hexagonal Ni3Sn, r2SCAN-relaxed structure by r2SCAN+SOC -> ρ₀λ product along a (constant mean free path approximation) 19.6 ×10⁻¹⁶ Ω m², resistivity–mean free path product for transport along c, constant-λ approximation 7.73 ×10⁻¹⁶ Ω m², ρ×λ figure of merit (constant mean free path, from the isotropic average of the conductivity tensor) 13.0 ×10⁻¹⁶ Ω m²
ScFeB4 (#55), r2SCAN-optimized geometry with lattice parameters c < a < b by HSE06 hybrid DFT -> ρ₀λ product along a (constant mean free path approximation) 71.2 ×10⁻¹⁶ Ω m², product of bulk resistivity and electron mean free path for current along b, with constant mean free path 61.7 ×10⁻¹⁶ Ω m², resistivity–mean free path product for transport along c, constant-λ approximation 108 ×10⁻¹⁶ Ω m², ρ×λ figure of merit (constant mean free path, from the isotropic average of the conductivity tensor) 75.9 ×10⁻¹⁶ Ω m²
HfNi4As2 (P42/mnm), r2SCAN structure by r2SCAN meta-GGA -> ρ₀λ product along a (constant mean free path approximation) 14.2 ×10⁻¹⁶ Ω m², resistivity–mean free path product for transport along c, constant-λ approximation 9.38 ×10⁻¹⁶ Ω m², ρ×λ figure of merit (constant mean free path, from the isotropic average of the conductivity tensor) 12.1 ×10⁻¹⁶ Ω m²
C15 TaCr2, r2SCAN-relaxed structure by r2SCAN meta-GGA -> ρ₀λ product (constant mean free path approximation) 10.3 ×10⁻¹⁶ Ω m²
LaMg2Ni (#63), DFT-r2SCAN optimised structure, a0 < c0 < b0 by HSE06 hybrid DFT -> ρ₀λ product along a (constant mean free path approximation) 13.3 ×10⁻¹⁶ Ω m², product of bulk resistivity and electron mean free path for current along b, with constant mean free path 36.3 ×10⁻¹⁶ Ω m², resistivity–mean free path product for transport along c, constant-λ approximation 21.0 ×10⁻¹⁶ Ω m², ρ×λ figure of merit (constant mean free path, from the isotropic average of the conductivity tensor) 20.0 ×10⁻¹⁶ Ω m²
Pt2Te3 (R-3m), r2SCAN structure by DFT (PBEsol) (remark: without dispersion, so weakly bound layers or chains may lie too far apart) -> ρ₀λ product along a (constant mean free path approximation) 22.1 ×10⁻¹⁶ Ω m², resistivity–mean free path product for transport along c, constant-λ approximation 57.9 ×10⁻¹⁶ Ω m², ρ×λ figure of merit (constant mean free path, from the isotropic average of the conductivity tensor) 27.9 ×10⁻¹⁶ Ω m²
Au3In (#59), DFT-r2SCAN optimised structure, a0 < c0 < b0 by LAK -> ρ₀λ product along a (constant mean free path approximation) 8.46 ×10⁻¹⁶ Ω m², product of bulk resistivity and electron mean free path for current along b, with constant mean free path 9.28 ×10⁻¹⁶ Ω m², resistivity–mean free path product for transport along c, constant-λ approximation 10.5 ×10⁻¹⁶ Ω m², ρ×λ figure of merit (constant mean free path, from the isotropic average of the conductivity tensor) 9.34 ×10⁻¹⁶ Ω m²
Sc3NiC4 (Immm), r2SCAN structure, axes a < b < c by HSE06 hybrid DFT -> ρ₀λ product along a (constant mean free path approximation) 18.8 ×10⁻¹⁶ Ω m², product of bulk resistivity and electron mean free path for current along b, with constant mean free path 35.2 ×10⁻¹⁶ Ω m², resistivity–mean free path product for transport along c, constant-λ approximation 108 ×10⁻¹⁶ Ω m², ρ×λ figure of merit (constant mean free path, from the isotropic average of the conductivity tensor) 33.0 ×10⁻¹⁶ Ω m²
Mg (#229) by r2SCAN meta-GGA (remark: not checked against measurements; the phonons aren't converged; the lattice has imaginary phonons at 295 K in one or more functionals) -> ρ₀λ product (constant mean free path approximation) 9.09 ×10⁻¹⁶ Ω m²
BaCu2Ga (R-3m), r2SCAN structure by r2SCAN meta-GGA -> ρ₀λ product along a (constant mean free path approximation) 10.6 ×10⁻¹⁶ Ω m², resistivity–mean free path product for transport along c, constant-λ approximation 50.5 ×10⁻¹⁶ Ω m², ρ×λ figure of merit (constant mean free path, from the isotropic average of the conductivity tensor) 14.4 ×10⁻¹⁶ Ω m²
Y2Ni2In (#127), r2SCAN-relaxed structure by DFT (PBEsol) -> ρ₀λ product along a (constant mean free path approximation) 16.6 ×10⁻¹⁶ Ω m², resistivity–mean free path product for transport along c, constant-λ approximation 12.7 ×10⁻¹⁶ Ω m², ρ×λ figure of merit (constant mean free path, from the isotropic average of the conductivity tensor) 15.1 ×10⁻¹⁶ Ω m²
delafossite CoPdO2 (R-3m), r2SCAN structure by LAK -> ρ₀λ product along a (constant mean free path approximation) 15.7 ×10⁻¹⁶ Ω m², resistivity–mean free path product for transport along c, constant-λ approximation 3190 ×10⁻¹⁶ Ω m², ρ×λ figure of merit (constant mean free path, from the isotropic average of the conductivity tensor) 23.5 ×10⁻¹⁶ Ω m²
ScNiGe (Pnma), r2SCAN structure, axes b < a < c by LAK -> ρ₀λ product along a (constant mean free path approximation) 20.0 ×10⁻¹⁶ Ω m², product of bulk resistivity and electron mean free path for current along b, with constant mean free path 10.4 ×10⁻¹⁶ Ω m², resistivity–mean free path product for transport along c, constant-λ approximation 31.8 ×10⁻¹⁶ Ω m², ρ×λ figure of merit (constant mean free path, from the isotropic average of the conductivity tensor) 16.9 ×10⁻¹⁶ Ω m²
Nb5Pd4As4 (#87), r2SCAN-relaxed structure by r2SCAN+SOC -> ρ₀λ product along a (constant mean free path approximation) 29.0 ×10⁻¹⁶ Ω m², resistivity–mean free path product for transport along c, constant-λ approximation 21.5 ×10⁻¹⁶ Ω m², ρ×λ figure of merit (constant mean free path, from the isotropic average of the conductivity tensor) 26.0 ×10⁻¹⁶ Ω m²
beta-brass (CuZn) (Pm-3m), r2SCAN structure by DFT (PBEsol) -> ρ₀λ product (constant mean free path approximation) 7.08 ×10⁻¹⁶ Ω m²
Mo3S4 (#148), r2SCAN-relaxed structure by r2SCAN+SOC -> ρ₀λ product along a (constant mean free path approximation) 38.1 ×10⁻¹⁶ Ω m², resistivity–mean free path product for transport along c, constant-λ approximation 33.2 ×10⁻¹⁶ Ω m², ρ×λ figure of merit (constant mean free path, from the isotropic average of the conductivity tensor) 36.3 ×10⁻¹⁶ Ω m²